Simulation summary

| Compound | Space group | System | Theory | Remark | Result |
|---|---|---|---|---|---|
| orthorhombic Ca2MgO3(001) surface | #71 | 4.9-Å-thick slab | HSEsol | - | calculated bandgap 2.55 eV |
| tetragonal Sr3YZn4 | #123 | neutral zinc vacancy (8-fold site), 32-atom supercell, elemental reference states | PET-OMat-S (machine-learned potential) | - | defect formation energy 0.59 eV |
| monoclinic CrPd2Au6(010) surface | #12 | 7.9-Å-thick slab | HSE06 | not the ground state | mean density of states in a window of roughly ±0.2 eV centred on EF 0.237 states/eV per atom; spin polarization near EF 22.64 %; maximum site-projected spin moment 4.234 μ_B |
| orthorhombic MgZr3 | #59 | - | LDA | - | K0 90 GPa |
| orthorhombic HfPtGe | #62 | tin dopant on a germanium site, 1/8 substitution | PET-OMat-S (machine-learned potential) | - | ΔE_sub 1.05 eV |
| monoclinic SnSe5 | #12 | free-standing 2D crystal, number of layers: 4 | MACE-MPA-0+D3(BJ) (machine-learned potential) | - | cleavage energy 0.41 J/m² |
| orthorhombic HfZr5AlAs2 | #38 | - | LAK | doubtful: it includes the strain energy of another functional's geometry | ΔE_mix vs. P-62m Zr6AlAs2 and P-62m Hf6AlAs2 19.45 meV per atom |
| monoclinic Zr2TiSnTe8 | #10 | arsenic dopant on a tellurium site (next to 1 Sn, 1 Ti and 1 Zr), 1/16 substitution | r2SCAN+D3(BJ) | - | ΔE_sub 1.00 eV |
| tetragonal CaIr2In7(100) surface | #139 | 4.6-Å-thick slab | HSE06 | - | calculated bandgap 0.00 eV |
| monoclinic SrMg3ZnO5 | #8 | - | PBEsol | doubtful: the cell and its end members may not have kept one structure | ΔE_mix vs. C2/m SrMg4O5 and C2/m SrZn4O5 -12.83 meV per atom |
| Nb3Se2 | - | neutral niobium vacancy (10-fold site) in a sheet, calculated in a cell of 45 atoms | r2SCAN | - | electron work function 4.15 eV |
| cubic Rb2CaZnF6 | #225 | sulfur dopant on a fluorine site, 1/24 substitution | PBEsol | - | ΔE_sub 5.91 eV |
| β-BiFeO3(100) surface | #62 | 11.1-Å-thick slab | r2SCAN | not the ground state; doubtful: the result may have an error that comes from the set-up or the analysis | maximum site-projected spin moment 4.058 μ_B |
| monoclinic Sn8Bi2AsP3 | #6 | - | MACE-MPA-0 (machine-learned potential) | doubtful: it relaxed to a cell whose proportions differ from the given one's by over 8% | atomic volume 26.5 Å3/atom |
| tetragonal Fe5Al4Si(101) surface | #123 | 5.5-Å-thick slab | PBEsol | - | mean nearest-neighbour distance 2.417 angstrom; slab thickness between the outermost nuclei 5.315 angstrom; shortest interatomic contact 2.339 angstrom |
| rhombohedral Sc3Pd4Ag | #166 | neutral scandium vacancy (14-fold site), 32-atom supercell, elemental reference states | HSE06 | doubtful: it includes the strain energy of another functional's geometry | defect formation energy 2.70 eV |
| hexagonal V2ZnN | #194 | neutral antisite nitrogen on the zinc sublattice, 32-atom supercell, elemental reference states | vdW-DF3-opt1 | doubtful: it includes the strain energy of another functional's geometry | defect formation energy 1.06 eV |
| tetragonal CaTiIr2Ge | #119 | - | r2SCAN | - | a 4.051 angstrom; lattice parameter c 11.26 angstrom |
| monoclinic Li2Ba2ZrS5(010) surface | #12 | 8.0-Å-thick slab | HISS+SOC | doubtful: it includes the strain energy of another functional's geometry | specific surface energy 0.57 J/m² |
| ZrCoGe | P4/nmm | (001) surface, 6.4 Å film | PBEsol | - | net spin moment 0.29 Bohr magnetons per atom |
| marrite (AgPbAsS3) | - | chlorine dopant on a sulfur site (3-fold site), 1/12 substitution | PBEsol | doubtful | total spin magnetic moment of the cell 0.500 μ_B; maximum site-projected spin moment 0.112 μ_B |
| tetragonal Sr2Cu2ZnO2S2(100) surface | #139 | 4.0-Å-thick slab | SevenNet-0 (machine-learned potential) | - | specific surface energy 0.61 J/m² |
| NbPd2Al3 | P4/mmm | - | HSE06 | doubtful: it includes the strain energy of another functional's geometry | E_form -0.84 eV per atom |
| tetragonal Fe8Al | #139 | - | HSEsol | - | mean density of states in a window of roughly ±0.4 eV centred on EF 0.387 states/eV per atom; spin polarization near EF -47.20 %; maximum site-projected spin moment 2.978 μ_B |